{"compound": "aqueous [Ga(C4H13N3)(H2O)3]³⁺ ion", "system": "octahedral, singlet, ligand bound by 3 amine N; ligand, in any protonation state: diethylenetriamine", "method": "B3LYP-D4/C-PCM with no outer waters", "internuclear distance between the most positively charged H and the O bonded to it [Å]": 0.974, "zero-point energy correction [kJ mol⁻¹]": 706.3, "co-ordination number of the gallium centre": 6}
{"compound": "bare AlN(10-10)", "system": "ordered monolayer of the alcohol C12H26O (R-OH → RO* + H*, R = dodecyl, H* on a surface anion), 2.59 molecules per nm², 2 per cell", "method": "BEEF-vdW on rev-vdW-DF2 geometries", "remark": "not checked against measurements", "monolayer formation energy per molecule from the uncoated substrate and the vapor (negative values favorable) [eV]": -3.69}
{"compound": "adsorbate-free In0.5Ga0.5As(110)", "system": "etch step *AsH2 + *AsH → *As + AsH3(g) (AsH3 forming from AsH2 and a neighbouring AsH; once the site has reacted with 3 HCl), simulation cell of 1.46 nm²", "method": "HSE06-D3(BJ)//r²SCAN+rVV10", "remark": "its k-points omit Γ, so the gap may be too wide; the alloy is an ordered stand-in; the initial surface may have a lower form", "calculated electronic band gap of the thin slab prior to the step, with surface states included [eV]": 1.72, "position of the slab's highest filled level prior to reaction, with the vacuum level set to zero [eV]": -6.05, "vacuum-referenced lowest unoccupied eigenvalue of the slab prior to the step [eV]": -4.33}
{"compound": "HNMe2 adsorbed on bare monoclinic ZrO2(001)", "system": "adsorbed as the whole molecule, 0.93 per square nanometre", "method": "r²SCAN+rVV10", "remark": "the surface is metastable, as it has a lower form", "net charge of the adsorbed species by Bader partitioning [e]": 0.10, "vacuum level shift ΔE_vac due to adsorption [eV]": -0.93}
{"compound": "amorphous In-Ga-Zn oxide (In:Ga:Zn = 2:3:1)", "system": "Ga atom (bonded to 4 O; 2.34 Å from the defect) at interstitial H (charge +1; as a hydroxyl; nearest metals Ga at 2.3 Å, In at 2.6 Å, In at 2.7 Å, In at 2.9 Å and In at 2.9 Å)", "method": "HSE06 on r²SCAN geometries", "remark": "such values missed their lab check; a learned potential made the glass", "C_Q (e²qQ/h) of ⁷¹Ga [MHz]": 19.6}
{"compound": "parallel-plate capacitor of wurtzite-type Al0.67Sc0.33N(0001) with both Pt(111) plates grounded", "system": "8 cation planes thick, ordered alloy with zigzag chains of the rarer cation, fcc Pt strained to fit the film, abrupt single-domain model, polarized from bottom to top, with one N vacancy in the layer of cation plane 3 from the bottom, one per 55 Å², neutral cell, planes counted from the interface that the polarization points away from", "method": "r²SCAN+rVV10", "remark": "not checked against measurements", "DOS(E_F) of cation plane 1 [per eV per cation]": 0.020, "DOS(E_F) of cation plane 2 [per eV per cation]": 0.0036, "DOS(E_F) of cation plane 3 [per eV per cation]": 0.00066, "DOS(E_F) of cation plane 4 [per eV per cation]": 0.00012, "DOS(E_F) of cation plane 5 [per eV per cation]": 0.00028, "DOS(E_F) of cation plane 6 [per eV per cation]": 0.00064}
{"compound": "monoclinic HfO2", "space_group": "P21/c", "system": "defect pair of a Si-on-Hf substitution and a Sn-on-Hf substitution, charge +1, spin 1/2, about C1 symmetry, nucleus: Si with 4 O at 1.64 to 1.67 Å, part of the defect, 2.84 Å from the atom with the most spin", "method": "r²SCAN on HSE06 geometries", "N↑ − N↓ in the atom's Voronoi cell [electrons]": -0.006}
{"compound": "tetragonal GeO2", "system": "Cr-on-Ge substitution, energetically preferred configuration in each charge state", "method": "HSE06", "remark": "the supercell may bias an open shell's anisotropy; not checked against measurements", "variation in defect formation energy with Fermi level at the top of the valence band, charge state +1, isotropic volume change of -1.5% [meV]": -9, "variation in defect formation energy with Fermi level at the top of the valence band, charge state +1, isotropic volume change of +1.5% [meV]": 6, "strain-induced shift in formation energy under -2% in-plane biaxial strain on (001), q = +1, E_F = E_VBM [meV]": -41, "strain-induced shift in formation energy under +2% in-plane biaxial strain on (001), q = +1, E_F = E_VBM [meV]": -19, "formation energy relative to the unstrained crystal at -1% strain under [100] uniaxial stress, charge +1, Fermi energy at the valence band edge [meV]": -9, "formation energy relative to the unstrained crystal at +1% strain under [100] uniaxial stress, charge +1, Fermi energy at the valence band edge [meV]": -6}